Q: What does r2SCAN meta-GGA give for Cr2Ba3O7 [No. 64]?
A: The magnetic moment is 0.00 μB/atom.

Q: What does DFT (PBEsol) give for GdIn [Pm-3m] (on the lattice of CaIn)?
A: The bulk modulus is 49 GPa.

Task: estimate the Stillinger-Weber (force field) result for Zn2Cd5SSe6 [No. 160].
Answer: Hill-averaged shear modulus G_H 31.49 GPa, Hill Young's modulus E_H 80.07 GPa, C11 109.3 GPa, C12 38.97 GPa, C13 32.59 GPa and C33 99.77 GPa

Q: What does r2SCAN meta-GGA give for TaLuO4 [No. 31] (remark: doubtful)?
A: The orientationally averaged effective hole mass (harmonic average) is 2.913 m_0.

Q: What does DFT-LDA give for PbZnSe2 [R-3m] (remark: without LO-TO splitting)?
A: The top zone-centre optical mode is 166 cm-1.

Task: estimate the PET-OMAD-S (machine-learned potential) result for MoZrN2 [No. 164].
Answer: ΔE_f -1.02 eV atom⁻¹

Q: What does DFT (PBEsol) give for Ba2HgAl2O6 [R-3m] (on the lattice of Ba2HgGa2O6)?
A: The calculated band-gap energy is 0.93 eV.

Q: What does MACE-MPA-0 (machine-learned potential) give for a sheet of TaTeSe?
A: The lowest Γ-point phonon frequency excluding acoustic modes (imaginary reported as negative) is 69.46 cm-1.

Task: estimate the DFT (PBE) result for A15 GaV3 (remark: doubtful).
Answer: magnetic moment 0.10 μB/atom

Task: estimate the r2SCAN meta-GGA result for Sn2CuAg5 [No. 25] (remark: doubtful: it includes the strain energy of another functional's geometry).
Answer: ΔE_f 0.06 eV atom⁻¹

Task: estimate the DFT (PBEsol) result for Li5FBr4 [No. 139].
Answer: ΔE_f -1.78 eV atom⁻¹

Q: What does DFT-LDA give for Ge3Sb2Se3Te3 [No. 12] (+1.6% (001) biaxial strain)?
A: The average volume per atom is 26.6 Å3/atom.